Calculated properties

MoSeTe [P6₃mc], free-standing 2D crystal, 2 layers; r²SCAN (remark: doubtful); ionization energy: 5.72 eV